Calculated properties

At the HSE06 level, N on O's site in amorphous In-Ga-Zn oxide (In:Ga:Zn = 1:1:4) (at an O site originally bonded to Ga at 1.83 Å, Zn at 1.98 Å, In at 2.05 Å) (remark: a learned potential made the glass; not checked against measurements, and a related check on crystals missed; the RPA puts such levels lower in energy; one site in one model) shows an E<sub>CBM</sub> - E(+/−) of 0.52 eV. According to harmonic transition-state theory on rev-vdW-DF2, the reaction Al(CH3)(Cp)* → Al(Cp)* + CH3* on Al/Rh-terminated RhAl(110) (remark: this method missed its lab check on barriers) has a decadic logarithm of the forward rate coefficient in s⁻¹ at 200 °C of 1.0, a decadic logarithm of the forward rate coefficient in s⁻¹ at 300 °C of 3.3, a decadic logarithm of the forward rate coefficient in s⁻¹ at 400 °C of 4.9 and a log10 of the reverse rate constant in s⁻¹ at 300 °C, per site at unit coverages of 4.7.